Calculated properties

With DFT-PBEsol, we obtain for GaAl3PSb2As [Pm, no. 6] an enthalpy of formation of -0.25 eV per atom.
Calculations on rutile hafnium oxide with DFT-PBEsol (remark: doubtful: it includes the strain energy of another functional's geometry) yield an enthalpy of formation of -3.62 eV per atom. Measurements on HfO2 (monoclinic, P21/c) find a formation enthalpy of -1144.7 kJ/mol (298 K).
Calculations on HfZr2WO8 [P-4m2, no. 115] with DFT-PBEsol yield an enthalpy of formation of -2.98 eV per atom.
Calculations on InAl4P3As2 [Cm, no. 8] with PET-OMat-S (machine-learned potential) yield an enthalpy of formation of -0.49 eV per atom.
With DFT-PBE, we obtain for ScGaN2 [P2/m, no. 10] (remark: doubtful: it includes the strain energy of another functional's geometry) an enthalpy of formation of -0.91 eV per atom.
Calculations on Ta3Nb2C5 [C2/m, no. 12] with DFT-r2SCAN yield an enthalpy of formation of -0.72 eV per atom.
With PBEsol+D3, we obtain for In3GaSe4 [P21/m, no. 11] (remark: doubtful: it includes the strain energy of another functional's geometry) an enthalpy of formation of -0.50 eV per atom.
Calculations on Ge2SiP3 [Cm, no. 8] with r²SCAN+rVV10 (remark: doubtful: it includes the strain energy of another functional's geometry) yield an enthalpy of formation of -0.04 eV per atom.
With rSCAN, we obtain for zinc-blende SiGe [F-43m, no. 216] (remark: doubtful: it includes the strain energy of another functional's geometry) an enthalpy of formation of 0.03 eV per atom.
Calculations on TaVWSi6 [I4mm, no. 107] with MACE-MPA-0 (machine-learned potential) yield an enthalpy of formation of -0.40 eV per atom.
Calculations on Ti3C2N [Immm] with PET-OMAD-S (machine-learned potential) yield an enthalpy of formation of -1.32 eV per atom.
With PET-MAD-S 1.6 (machine-learned potential), we obtain for a free-standing 2D crystal of NbSeTe [P-3m1, no. 164] (1L) (remark: doubtful: it includes the strain energy of another functional's geometry) an enthalpy of formation of -0.74 eV per atom.
With DFT-r2SCAN, we obtain for In2Ga6As5N3 [Pm] an enthalpy of formation of -0.22 eV per atom.
With SevenNet-l3i5 (machine-learned potential), we obtain for lanthanum tritelluride [Cmcm, no. 63] (remark: doubtful: it includes the strain energy of another functional's geometry) an enthalpy of formation of -1.08 eV per atom.
Calculations on PtNiGe2 [P21/m, no. 11] with DFT-PBEsol yield an enthalpy of formation of -0.45 eV per atom.
Calculations on Hf4TaNb3Re4 [P2/m, no. 10] with DFT-PBE yield an enthalpy of formation of -0.30 eV per atom.